DFT results

the loss of one H atom from adsorbed SiHI3 to the Ni/Si-terminated NiSi(111) surface, leaving SiI3* and H* was studied in rev-vdW-DF2 (remark: further bonds break past the saddle), where its Si-H bond length in the transition state (breaking bond) equals 1.61 Å, its imaginary frequency of the transition state (magnitude, rigid slab) equals 90 cm⁻¹, its Q_ads^TS (Bader, net) equals -0.10 e and its zero-point energy correction to the forward activation energy equals -0.01 eV.
Within rev-vdW-DF2 + harmonic transition-state theory, penetration of atomic hydrogen into the aluminum-terminated (110) surface of Al3Ti (1.4 H/nm², most stable subsurface site at depth ≤ 2.15 Å → most stable site at depth 2.15–4.3 Å, no tunneling correction) (remark: not checked against measurements) is found to have a decadic logarithm of the 200 °C rate coefficient in s⁻¹ of 10.9, a decadic logarithm of the 300 °C rate coefficient in s⁻¹ of 11.2 and a decadic logarithm of the 400 °C rate coefficient in s⁻¹ of 11.5.
Within a collision-limit estimate on PBE0-D3(BJ), the gas-phase reaction Co(iPr-amd)3 → Co(iPr-amd)2 + iPr-amd (iPr-amd: N,N'-diisopropylacetamidinato) (remark: not checked against measurements; the functionals disagree widely; at the collision or kT/h limit) is found to have a log10 k_∞ (s⁻¹), upper bound, 300 °C of 13.1 and a log10 k_∞ (s⁻¹), upper bound, 400 °C of 13.1.
an isolated neutral H–As atom pair (lowest-energy electronic solution found, head-on encounter, energy as E_CM) was studied in scalar-relativistic MP2 (remark: not checked against measurements), where its minimum interatomic separation R_min in a collision at 1000 eV equals 0.1667 Å and its minimum interatomic separation R_min in a collision at 3000 eV equals 0.0858 Å.
Within r2SCAN with HSE06 band edges, Ta on Mg's site in rutile MgF2 (space group P42/mnm) (in the growth that favours it most, with chemical potentials relative to the elements of 0 eV for Ta and -3.07 eV for Mg) (remark: an unsure finite-size correction; not checked against measurements) is found to have an E_form at the VBM (q = +3) of -11.49 eV, an E_form at the VBM (q = +2) of -8.54 eV and an E_form (E_F at midgap) of 0.92 eV.
An ordered monolayer of the silanetriol C18H40O3Si (O-H* + R-Si(OH)3 → O-Si(OH)2R* + H2O, R = octadecyl) on hydroxylated α-Al2O3(0001), with 15.3 bridging OH per nm² (5.11 molecules per nm², 1 per cell) was studied in rev-vdW-DF2 (remark: this kind of calculation missed its lab check; such changes were mostly too negative; the silanes aren't cross-linked), where its ΔWF upon coating (vacuum-level offset, band bending not included) equals 0.96 eV.
Within PBEsol on r2SCAN geometries, Na on W's site in amorphous W2C (mean over sites) (remark: not checked against measurements; a learned potential made the glass; some hops end in hardly any well; only 2 sites gave a value; sites were chosen for an easy hop of the host's atom) is found to have a migration barrier into a neighboring W vacancy of 0.17 eV and a difference in vacancy-mediated diffusion activation energy from W self-diffusion, taken as barrier difference less vacancy binding energy of -0.51 eV.
Within rev-vdW-DF2, Nb in place of one Al atom in the top plane of the Al/Sc-terminated Al3Sc(111) surface is found to have a Nb height above the topmost atoms of the clean surface of -0.12 Å, a shift of Nb from its lattice site of 0.15 Å, a closest niobium–aluminum contact distance of 2.86 Å, a closest niobium–scandium contact distance of 2.88 Å, a Bader charge on Nb of -0.35 e and a maximum relaxation distance of any host atom of 0.07 Å.
Within LAK on r2SCAN geometries, an In atom (bonded to 6 O; 2.76 Å from the defect) at interstitial H (charge -1; as a hydroxyl; nearest metals In at 2.5 Å, Ga at 2.6 Å, Ga at 2.7 Å, In at 2.8 Å and Ga at 2.9 Å) in amorphous InGaZnO4 (remark: such values missed their lab check, which had only other elements; a learned potential made the glass; metals trap two of the electrons, and in HSE06 such forms are almost never as stable as charge +1) is found to have an indium-115 quadrupolar coupling C_Q of -78 MHz.
Within r2SCAN + T-matrix and Boltzmann transport, Sr substituting for Ga (Sr_Ga) in GaN (-1 charge state, 1 × 10²⁰ defects per cm³, at 300 K within the relaxation time approximation, excluding scattering by free carriers) (remark: this method missed its lab check on dopants that give free carriers; the defect's scattering is probably a little low) is found to have a 50% accumulation frequency of the lattice thermal conductivity of 2.6 THz and a cutoff phonon mean free path for 50% accumulation of κ_lat of 150 nm.
The etch step (*O)3Si(CH3) + H2O(g) → (*O)2Si(CH3)(OH) + *OH (H2O breaking the Si-O back bond) on α-cristobalite SiO2(101) with 4.9 Si-CH3 per nm² (1.63 nm² slab model) was studied in HSE06-D3(BJ)//r2SCAN+rVV10, where its theoretical HOMO–LUMO gap of the thin slab before the step, including surface states equals 7.36 eV, its highest occupied level of the slab relative to the vacuum level before reaction equals -8.14 eV, its E_LUMO (slab, before reaction, vs. vacuum) equals -0.78 eV, its theoretical E_gap (thin slab, incl. surface states, TS) equals 6.58 eV and its theoretical HOMO–LUMO gap of the thin slab with the reaction products adsorbed, including surface states equals 6.97 eV.
Within HSE06, Al substituting for Zr (Al_Zr) in rhombohedral O6Pb2TiZr (space group R3m) (remark: a further charge may be stable; not checked against measurements) is found to have a highest stable charge state of 3 e and a lowest value of q among the stable charge states of -1 e.
Within ωB97M-V//ωB97X-D3(BJ), gaseous ZnH(OMe) (name: hydrido(methoxo)zinc) is found to have a cation relaxation energy (E_relaxed − E_neutral geometry) of -0.32 eV.
the reaction dmbd* → CH3C(CH2)C(CH2)CH2* + H* on Al-terminated RuAl(100) (dmbd: 2,3-dimethylbutadiene) was studied in harmonic transition-state theory on RPBE//rev-vdW-DF2, where its log₁₀ of the forward rate constant k_f (s⁻¹) at 200 °C equals -2.0, its log₁₀ of the forward rate constant k_f (s⁻¹) at 300 °C equals 0.5, its log₁₀ of the forward rate constant k_f (s⁻¹) at 400 °C equals 2.3, its log10 of the reverse rate coefficient in s⁻¹ per surface site at 300 °C, for unit coverages of the reacting species equals 3.1 and its log10 of the reactive sticking coefficient at 300 °C equals -9.9.
Within ωB97M-V//ωB97X-D3(BJ), the gas-phase dissociative electron attachment e⁻ + RuHCl2 → RuHCl⁻ + Cl (remark: not checked against measurements) is found to have a minimum energy thermochemically required for the reaction at 0 K of 1.45 eV.
Within PBE0-D3(BJ), the gas-phase reaction Hf(NHtBu)(NMe2)3 → Hf(NH2)(NMe2)3 + Me2C=CH2 (remark: not checked against measurements) is found to have a ΔrH(298 K) of 75.3 kJ mol⁻¹ and a ΔrS(298 K, 1 bar) of 202 J/(mol K).
CH3C(CH)CH2 on Mo(110) was studied in r2SCAN+rVV10//rev-vdW-DF2 (remark: the same calculation in rev-vdW-DF2 missed its lab check), where its formation energy relative to CH4(g) and H2(g) equals 2.09 eV.
Within ωB97M-V/C-PCM//B3LYP-D4, the breaking of the Si-C bond in a cluster model of SiC or SiCO, Si(OH)3-CH2SiH3, by H2O in the aqueous phase (4 further explicit waters, in pure water, an alternative to the lowest path found, dissociative path) (remark: this method missed its lab check; rough, as a constrained structure stands in for a saddle) is found to have a free energy of activation ΔG_act (25 °C, max. rise from reactants or any prior minimum) of 211.9 kJ mol⁻¹.
Ba-doped m-Hf0.5Zr0.5O2 (P21/c), 3.12 cat% Ba, with 1.56% compensating O vacancies (coherent with the (001) plane of the polar phase at -2% biaxial strain, in its own most stable orientation, one SQS supercell (Zr16Hf15BaO63)) was studied in PBEsol (remark: not checked against measurements), where its mean static relative permittivity at constant strain equals 18.8, its static ε_zz at fixed strain, z along the film normal, the long axis along z and the twofold axis normal to z equals 16.3, its ⟨ε_∞⟩ equals 5.17, its minimum principal static dielectric constant (clamped, constant strain) equals 15.9, its second-largest principal static permittivity at constant strain equals 20.1 and its greatest principal value of the static relative permittivity tensor at zero strain change equals 20.6.
S adatom on free-standing monolayer phosphorene was studied in HSE06 (remark: not checked against measurements), where its ΔH_f for q = 0 with α-S as the reservoir equals 0.04 eV.
Within r2SCAN+rVV10, the reaction Si3H8(g) → SiH(SiH3)2* + H* (dissociative adsorption; SiH(SiH3)2 goes to the Ge atom and H to the Si atom) at the two atoms of one dimer (bare Si and bare Ge) on clean Si(001)-(2×1) surface (lateral cell area of 2.36 nm²) is found to have a d_Si-Ge (new bond, final state) of 2.39 Å and a d_H-Si (new bond, final state) of 1.49 Å.
Within scalar-relativistic r2SCAN, an isolated pair of neutral S and Se atoms (lowest electronic state found) is found to have a HOMO eigenvalue at an interatomic distance of 0.5 Å of -2.75 eV, a HOMO eigenvalue at an interatomic distance of 0.6 Å of -3.59 eV, a HOMO eigenvalue at an interatomic distance of 0.7 Å of -3.30 eV, a HOMO eigenvalue at an interatomic distance of 0.8 Å of -3.29 eV, a HOMO eigenvalue at an interatomic distance of 0.9 Å of -3.33 eV and a HOMO eigenvalue at an interatomic distance of 1 Å of -3.40 eV.
gaseous CFClI (name: chlorofluoroiodomethyl radical) was studied in ωB97M-V//ωB97X-D3(BJ), where its root-mean-square orbital radius r_rms of the electron removed by vertical ionization equals 1.7 Å.
The reaction Ru(tmm)(CO)3 → Ru(tmm)(CO)2* + CO (Ru(tmm)(CO)3 = tricarbonyl(trimethylenemethane)ruthenium) at a full inhibitor layer of butanal (bound by butanal → C4H8O*; 0.9 per nm²) on amorphous Si3N4, surface groups: 4.3 NH2/nm² + 4.3 NH/nm² (slab cell with a surface area of 1.16 nm²) was studied in rev-vdW-DF2//r2SCAN+rVV10 (remark: not checked against measurements; its edge-sharing tetrahedra may be unusually reactive; one patch of a glass that a learned potential made; the slab has a lower form), where its reaction energy with the products still adsorbed, referenced to the separated reactants equals 0.12 eV and its ΔE, separated reactants → separated products equals 0.45 eV.
Within B2GP-PLYP-D3(BJ)//ωB97X-D3(BJ), the dissociation of P(O)H2 into P(O)H and H in the gas phase (remark: not checked against measurements) is found to have an energy required to break the bond at T = 0 K of 2.04 eV.
an interstitial H2 molecule in amorphous In-Ga-Zn oxide (In:Ga:Zn = 10:1:1) (mean over sites beside voids) was studied in DD-PBE0 + transition-state theory with r2SCAN prefactors (remark: a learned potential made the glass; not checked against measurements), where its log10 of the lowest-barrier hop rate per second for H2 migration, charge 0, at 100 °C equals -2.0, its log10 of the lowest-barrier hop rate per second for H2 migration, charge 0, at 250 °C equals 2.1 and its log10 of the lowest-barrier hop rate per second for H2 migration, charge 0, at 400 °C equals 4.4.
Within ωB97M-V//ωB97X-D3(BJ), the product complex of the gas-phase ligand exchange MoO2F2 + Si2H6 → MoH(O)2F + SiH3SiH2F (singlet) (remark: not checked against measurements) is found to have an enthalpy minus the summed enthalpies of the isolated reactants, all at 298 K of -23.9 kJ mol⁻¹.
Within transition-state theory on r2SCAN+rVV10, bis(ethylcyclopentadienyl)ruthenium adsorbed on a full inhibitor layer of butanal (bound by butanal → C4H7O* + ½ H2; 4.0 per nm²) on W (110), bare (surface cell area 1.48 nm², p = 10 Pa) (remark: not checked against measurements; with estimated vibrations) is found to have a log10 of the equilibrium fractional coverage by the intact molecule at 250 °C, ignoring reactions of -8.7.
An O atom (bonded to 2 Ga and 1 Zn; 2.74 Å from the defect) at an O vacancy holding two H (charge +2; as one H on metal and a hydroxyl; the missing O was bonded to 2 Ga and 2 Zn; nearest metals Ga at 1.8 Å, Zn at 2.6 Å, Zn at 2.9 Å, Ga at 3.0 Å and Zn at 3.1 Å) in amorphous GaZnO_x (Ga/Zn = 1/1) was studied in r2SCAN (remark: not checked against measurements; a learned potential made the glass; without the cell's charged background, about 0.2 eV higher per unit of positive charge; with the core hole its sign may differ), where its O 1s XPS binding energy shift (initial-state approximation) referenced to the mean of all O sites in the defect-free film equals 0.37 eV and its O 1s binding energy shift without final-state effects, relative to the same atom in the absence of the defect equals 0.00 eV.
Within r2SCAN, an O vacancy with added N near the interface of amorphous HfO2 on amorphous InGaZn4O7 (2.7 Å into the amorphous InGaZn4O7 from interface 1) (remark: one site in one model; includes a wider rearrangement of the stack; a lower structure may be missing; not checked against measurements) is found to have a nitrogen binding energy (positive when bound, relative to the free atom) for a charge-conserving reaction at q = +2 of 2.08 eV, an energy released on binding a free N atom, with the Fermi level at the valence-band maximum of amorphous InGaZn4O7 of 2.71 eV, a binding energy of N relative to a free N atom (positive if bound), Fermi level at midgap of amorphous InGaZn4O7 of 2.08 eV and an energy gain on capture of a free N atom (positive if bound), Fermi level at the a-InGaZn4O7 conduction band minimum of 3.29 eV.
a (111)-oriented rock-salt SrO/BaO superlattice (alternating 1 and 1 cation layers, zero stress, space group R-3m, pseudocubic axes with a ≤ b ≤ c) was studied in PBEsol on r2SCAN+rVV10 geometries (remark: not checked against measurements), where its mean Z*_aa(O) equals -2.62 e, its site-averaged b-axis Born effective charge of oxygen equals -2.62 e and its mean Born effective charge Z*_cc of O equals -2.62 e.
Within rev-vdW-DF2, Rh(CH2CHCH2)2(CH2CHCH) adsorbed at the Si-terminated (011) face of MnP-structured RhSi, with axes b < a < c is found to have a nearest surface Si distance from adsorbate Rh of 2.56 Å, a shortest bond from adsorbate Rh to surface Rh of 2.74 Å, a nearest surface Si distance from adsorbate C of 1.91 Å, a nearest surface Rh distance from adsorbate C of 2.08 Å, a max. Rh-C bond length (adsorbate) of 2.42 Å and a longest carbon-carbon bond length in the adsorbate of 1.53 Å.